Formula  Case  Functional  Remark  Result
gaseous Fe(dmbd)(CO)2  name: dicarbonyl(2,3-dimethylbutadiene)iron  B2GP-PLYP-D3(BJ)//ωB97X-D3(BJ)  not checked against measurements; a ground state's spin is unsure; spin-contaminated  vertical ionization energy 7.50 eV; adiabatic IE 6.11 eV; electron affinity (vertical) 0.80 eV; adiabatic electron affinity (AEA) 1.96 eV
gaseous SiH2=NH  name: silanimine  B2GP-PLYP-D3(BJ)//ωB97X-D3(BJ)  -  vertical ionization energy 9.90 eV; adiabatic IE 9.14 eV; adiabatic electron affinity (AEA) 0.35 eV
gaseous SnMe(OH)3  name: trihydroxo(methyl)tin  CCSD(T)//ωB97X-D3(BJ)  not checked against measurements  vertical ionization energy 10.91 eV; adiabatic IE 10.04 eV; adiabatic electron affinity (AEA) 0.40 eV; first VDE of the corresponding monoanion 2.00 eV
gaseous Nb(SH)3  name: tris(sulfanyl)niobium  r2SCAN-D4//ωB97X-D3(BJ)  not checked against measurements; the neutral has a lower form  vertical ionization energy 7.70 eV; adiabatic IE 7.27 eV; electron affinity (vertical) 1.22 eV; EA_ad (rearranged anion structure) 3.10 eV
gaseous Ge(vinyl)4  name: tetravinylgermane  r2SCAN-D4//ωB97X-D3(BJ)  not checked against measurements  vertical ionization energy 8.84 eV; adiabatic ionization energy (AIE) including structural rearrangement of the cation 7.68 eV
gaseous SnMe3Br  name: bromotrimethyltin  r2SCAN-D4//ωB97X-D3(BJ)  not checked against measurements  vertical ionization energy 9.17 eV; adiabatic IE 8.79 eV; adiabatic electron affinity (AEA) 0.44 eV; first VDE of the corresponding monoanion 1.92 eV
gaseous InCl3(OH2)  name: aquatrichloroindium  r2SCAN-D4//ωB97X-D3(BJ)  not checked against measurements  vertical ionization energy 10.54 eV; adiabatic IE 10.09 eV; electron affinity (vertical) 0.67 eV; adiabatic electron affinity (AEA) with the anion as a loose complex of fragments 2.11 eV; E(neutral) − E(anion) at the optimised anion geometry (weakly bound fragments) 3.86 eV
gaseous Ru(allyl)Br(CO)  name: (allyl)bromo(carbonyl)ruthenium  r2SCAN-D4//ωB97X-D3(BJ)  not checked against measurements  vertical ionization energy 8.34 eV; adiabatic IE 8.13 eV; electron affinity (vertical) 0.77 eV; adiabatic electron affinity (AEA) 1.69 eV; first VDE of the corresponding monoanion 2.85 eV
gaseous Pt(PMe3)  name: (trimethylphosphine)platinum  PBE0-D3(BJ)//ωB97X-D3(BJ)  not checked against measurements  vertical ionization energy 7.02 eV; adiabatic IE 6.82 eV
gaseous Re(OMe)  name: methoxorhenium  PBE0-D3(BJ)//ωB97X-D3(BJ)  not checked against measurements  vertical ionization energy 7.10 eV; adiabatic IE 7.05 eV; electron affinity (vertical) 0.67 eV; adiabatic electron affinity (AEA) 0.91 eV; first VDE of the corresponding monoanion 1.11 eV
gaseous CF3Cl  name: chlorotrifluoromethane  PBE0-D3(BJ)//ωB97X-D3(BJ)  -  vertical ionization energy 12.86 eV; adiabatic IE 12.20 eV
gaseous Au(C2H4)  name: (ethylene)gold  ωB97M-V//ωB97X-D3(BJ)  not checked against measurements  vertical ionization energy 6.88 eV; adiabatic IE 6.65 eV; electron affinity (vertical) 0.70 eV
gaseous NiCl2  name: nickel dichloride  B2GP-PLYP-D3(BJ)//ωB97X-D3(BJ)  not checked against measurements  vertical ionization energy 11.40 eV; adiabatic electron affinity (AEA) 3.43 eV; first VDE of the corresponding monoanion 3.55 eV
gaseous TiEt  name: ethyltitanium  B2GP-PLYP-D3(BJ)//ωB97X-D3(BJ)  not checked against measurements  vertical ionization energy 6.22 eV; adiabatic ionization energy (AIE) including structural rearrangement of the cation 5.94 eV; electron affinity (vertical) 0.64 eV; adiabatic electron affinity (AEA) 0.69 eV; first VDE of the corresponding monoanion 0.70 eV
gaseous BCl(OiPr)  name: chloro(isopropoxo)boron  CCSD(T)//ωB97X-D3(BJ)  not checked against measurements  vertical ionization energy 8.09 eV; adiabatic IE 6.29 eV; electron affinity (vertical) 0.46 eV; adiabatic electron affinity (AEA) with the anion as a loose complex of fragments 1.25 eV; E(neutral) − E(anion) at the optimised anion geometry (weakly bound fragments) 4.34 eV
gaseous GaMe2(nBu)  name: butyldimethylgallium  r2SCAN-D4//ωB97X-D3(BJ)  this method's mean absolute error is over its lab check's limit  vertical ionization energy 8.53 eV